* amorphous In-Ga-Zn-O (In:Ga:Zn = 1:4:1), Ga atom (bonded to 4 O; 3.32 Å from the defect) at an O vacancy (charge 0; the missing O was bonded to 2 Ga and 1 Zn; nearest metals Zn at 1.3 Å, Ga at 1.5 Å, Ga at 2.9 Å, Ga at 3.2 Å and Ga at 3.3 Å): r2SCAN (remark: not checked against measurements; a learned potential made the glass; with the core hole its sign may differ) ΔEB(Ga 1s, initial state) with respect to the pristine-film Ga average -0.18 eV, initial-state Ga 1s core-level binding energy shift relative to the same atom in the defect-free structure 0.02 eV
* amorphous In-Ga-Zn-O (In:Ga:Zn = 1:2:1), Ga atom (neighbours O at 1.81, 1.87, 1.87 and 1.93 Å; nearest metal Zn at 2.99 Å), melt-quench model no. 7, without defects: r2SCAN (remark: not checked against measurements; a learned potential made the glass) ΔEB(Ga 1s, initial state) with respect to the pristine-film Ga average 0.22 eV
* non-crystalline Ga-Zn oxide of metal composition Ga:Zn = 1:5, Ga atom (bonded to 4 O; 3.14 Å from the defect) at an O vacancy (charge +2; the missing O was bonded to 1 Ga and 2 Zn; nearest metals Zn at 2.0 Å, Zn at 2.7 Å, Ga at 2.7 Å, Zn at 2.8 Å and Zn at 3.0 Å): r2SCAN (remark: not checked against measurements; a learned potential made the glass; includes a lasting rearrangement of the glass; without the cell's charged background, about 0.2 eV higher per unit of positive charge; with the core hole its sign may differ) ΔEB(Ga 1s, initial state) with respect to the pristine-film Ga average -0.26 eV, initial-state Ga 1s core-level binding energy shift relative to the same atom in the defect-free structure 0.30 eV
* non-crystalline In-Ga oxide of metal composition In:Ga = 1:5, Ga atom (bonded to 4 O; 3.89 Å from the defect) at an O vacancy holding one H (charge -1; as H on metal; the missing O was bonded to 3 Ga; nearest metals Ga at 1.9 Å, Ga at 2.1 Å, Ga at 2.2 Å, Ga at 3.2 Å and Ga at 3.3 Å): r2SCAN (remark: not checked against measurements; a learned potential made the glass; metals trap two of the electrons, and in HSE06 such forms are almost never as stable as charge +1; without the cell's charged background, about 0.2 eV higher per unit of positive charge; with the core hole its sign may differ) ΔEB(Ga 1s, initial state) with respect to the pristine-film Ga average -0.27 eV, initial-state Ga 1s core-level binding energy shift relative to the same atom in the defect-free structure -0.02 eV
* non-crystalline In-Ga oxide of metal composition In:Ga = 1:2, Ga atom (bonded to 5 O; 2.79 Å from the defect) at an O vacancy with one H 2.7 Å away (charge -1; as H on metal; the missing O was bonded to 1 In and 2 Ga; the metals nearest to the vacant site are Ga at 0.8 Å, In at 2.3 Å, Ga at 2.8 Å, Ga at 3.2 Å and Ga at 3.5 Å): r2SCAN (remark: not checked against measurements; a learned potential made the glass; metals trap two of the electrons, and in HSE06 such forms are almost never as stable as charge +1; without the cell's charged background, about 0.2 eV higher per unit of positive charge; with the core hole its sign may differ) ΔEB(Ga 1s, initial state) with respect to the pristine-film Ga average -0.16 eV, initial-state Ga 1s core-level binding energy shift relative to the same atom in the defect-free structure 0.15 eV
* non-crystalline Ga-Zn oxide of metal composition Ga:Zn = 5:1, Ga atom (with a share of the trapped electrons; neighbours O at 1.85, 1.90 and 1.94 Å; nearest metal Ga at 2.41 Å; 1.57 Å from the defect) at an O vacancy (charge 0; the missing O was bonded to 2 Ga and 1 Zn; nearest metals Ga at 1.4 Å, Ga at 1.6 Å, Zn at 2.3 Å, Ga at 2.8 Å and Ga at 3.2 Å): r2SCAN (remark: not checked against measurements; a learned potential made the glass; with the core hole its sign may differ) ΔEB(Ga 1s, initial state) with respect to the pristine-film Ga average -0.04 eV, initial-state Ga 1s core-level binding energy shift relative to the same atom in the defect-free structure 0.09 eV
* non-crystalline In-Ga oxide of metal composition In:Ga = 2:1, Ga atom (bonded to 5 O; 2.85 Å from the defect) at interstitial H (charge -1; as H on metal; nearest metals Ga at 1.7 Å, In at 2.2 Å, In at 2.8 Å, Ga at 2.9 Å and Ga at 3.1 Å): r2SCAN (remark: not checked against measurements; a learned potential made the glass; the structure isn't a minimum in HSE06; usually not the lowest form at this charge; without the cell's charged background, about 0.2 eV higher per unit of positive charge; with the core hole its sign may differ) ΔEB(Ga 1s, initial state) with respect to the pristine-film Ga average 0.28 eV, initial-state Ga 1s core-level binding energy shift relative to the same atom in the defect-free structure 0.11 eV
* amorphous In-Ga-Zn-O (In:Ga:Zn = 2:3:1), Ga atom (bonded to 4 O; 3.56 Å from the defect) at an O vacancy holding one H (charge +1; as H on metal; the missing O was bonded to 3 In; nearest metals In at 2.0 Å, In at 2.1 Å, In at 2.4 Å, Ga at 3.1 Å and Zn at 3.3 Å): r2SCAN (remark: not checked against measurements; a learned potential made the glass; without the cell's charged background, about 0.2 eV higher per unit of positive charge; with the core hole its sign may differ) ΔEB(Ga 1s, initial state) with respect to the pristine-film Ga average -0.05 eV, initial-state Ga 1s core-level binding energy shift relative to the same atom in the defect-free structure 0.00 eV
* non-crystalline Ga-Zn oxide of metal composition Ga:Zn = 1:1, Ga atom (bonded to 4 O; 3.55 Å from the defect) at interstitial H (charge -1; as H on metal; nearest metals Zn at 1.6 Å, Zn at 2.0 Å, Zn at 3.2 Å, Ga at 3.2 Å and Zn at 3.5 Å): r2SCAN (remark: not checked against measurements; a learned potential made the glass; usually not the lowest form at this charge; without the cell's charged background, about 0.2 eV higher per unit of positive charge; with the core hole its sign may differ) ΔEB(Ga 1s, initial state) with respect to the pristine-film Ga average -0.05 eV, initial-state Ga 1s core-level binding energy shift relative to the same atom in the defect-free structure 0.10 eV
* amorphous Ga2O3 (a-Ga2O3), Ga atom (bonded to 5 O; 3.81 Å from the defect) at an O vacancy (charge 0; the missing O was bonded to 3 Ga; nearest metals Ga at 1.6 Å, Ga at 1.7 Å, Ga at 1.8 Å, Ga at 3.2 Å and Ga at 3.4 Å): r2SCAN (remark: not checked against measurements; a learned potential made the glass; with the core hole its sign may differ) ΔEB(Ga 1s, initial state) with respect to the pristine-film Ga average 0.00 eV, initial-state Ga 1s core-level binding energy shift relative to the same atom in the defect-free structure 0.13 eV
* non-crystalline Ga-Zn oxide of metal composition Ga:Zn = 1:2, Ga atom (bonded to 4 O; 3.93 Å from the defect) at an O vacancy holding two H (charge 0; as two H on metals; the missing O was bonded to 4 Zn; nearest metals Zn at 1.6 Å, Zn at 1.8 Å, Zn at 2.3 Å, Zn at 2.6 Å and Zn at 3.4 Å): r2SCAN (remark: not checked against measurements; a learned potential made the glass; with the core hole its sign may differ) ΔEB(Ga 1s, initial state) with respect to the pristine-film Ga average -0.14 eV, initial-state Ga 1s core-level binding energy shift relative to the same atom in the defect-free structure 0.24 eV
* amorphous InGaZnO4 (a-InGaZnO4), Ga atom (neighbours O at 1.90, 1.90, 1.94 and 2.03 Å; H at 1.66 Å; nearest metal Ga at 2.82 Å; 1.66 Å from the defect) at an O vacancy holding one H (charge -1; as H on metal; the missing O was bonded to 2 Ga and 1 Zn; nearest metals Ga at 1.4 Å, Zn at 1.9 Å, Ga at 2.3 Å, Ga at 3.0 Å and Zn at 3.4 Å): r2SCAN (remark: not checked against measurements; a learned potential made the glass; it may ionize in a larger cell; metals trap two of the electrons, and in HSE06 such forms are almost never as stable as charge +1; without the cell's charged background, about 0.2 eV higher per unit of positive charge; with the core hole its sign may differ) ΔEB(Ga 1s, initial state) with respect to the pristine-film Ga average -0.01 eV, initial-state Ga 1s core-level binding energy shift relative to the same atom in the defect-free structure -0.16 eV
* amorphous In-Ga-Zn oxide (In:Ga:Zn = 1:3:6), Ga atom (bonded to 4 O; 3.54 Å from the defect) at an O vacancy with one H 2.5 Å away (charge -1; as H on metal; the missing O was bonded to 1 Ga and 2 Zn; the metals nearest to the vacant site are Zn at 1.3 Å, Ga at 1.7 Å, Ga at 2.8 Å, Zn at 2.9 Å and Zn at 3.4 Å): r2SCAN (remark: not checked against measurements; a learned potential made the glass; metals trap two of the electrons, and in HSE06 such forms are almost never as stable as charge +1; without the cell's charged background, about 0.2 eV higher per unit of positive charge; with the core hole its sign may differ) ΔEB(Ga 1s, initial state) with respect to the pristine-film Ga average -0.29 eV, initial-state Ga 1s core-level binding energy shift relative to the same atom in the defect-free structure -0.01 eV
* non-crystalline In-Ga oxide of metal composition In:Ga = 1:1, Ga atom (bonded to 4 O; 3.93 Å from the defect) at an O vacancy (charge 0; the missing O was bonded to 3 In and 1 Ga; nearest metals Ga at 1.6 Å, In at 2.1 Å, In at 2.6 Å, In at 2.6 Å and Ga at 3.6 Å): r2SCAN (remark: not checked against measurements; a learned potential made the glass; with the core hole its sign may differ) ΔEB(Ga 1s, initial state) with respect to the pristine-film Ga average 0.10 eV, initial-state Ga 1s core-level binding energy shift relative to the same atom in the defect-free structure 0.10 eV
* amorphous In-Ga-Zn oxide (In:Ga:Zn = 3:2:1), Ga atom (bonded to 4 O and 1 H; to 4 O without the defect; 1.91 Å from the defect) at interstitial H (charge -1; as H on metal; nearest metals In at 1.8 Å, Ga at 1.9 Å, Ga at 2.3 Å, In at 2.6 Å and Ga at 3.7 Å): r2SCAN (remark: not checked against measurements; a learned potential made the glass; usually not the lowest form at this charge; includes a lasting rearrangement of the glass; without the cell's charged background, about 0.2 eV higher per unit of positive charge; with the core hole its sign may differ) ΔEB(Ga 1s, initial state) with respect to the pristine-film Ga average 0.06 eV, initial-state Ga 1s core-level binding energy shift relative to the same atom in the defect-free structure -0.04 eV
* non-crystalline Ga-Zn oxide of metal composition Ga:Zn = 2:1, Ga atom (bonded to 4 O; 3.56 Å from the defect) at an O vacancy (charge +2; the missing O was bonded to 2 Ga and 1 Zn; nearest metals Zn at 2.2 Å, Ga at 2.7 Å, Ga at 3.3 Å, Ga at 3.5 Å and Zn at 3.5 Å): r2SCAN (remark: not checked against measurements; a learned potential made the glass; without the cell's charged background, about 0.2 eV higher per unit of positive charge; with the core hole its sign may differ) ΔEB(Ga 1s, initial state) with respect to the pristine-film Ga average 0.54 eV, initial-state Ga 1s core-level binding energy shift relative to the same atom in the defect-free structure 0.17 eV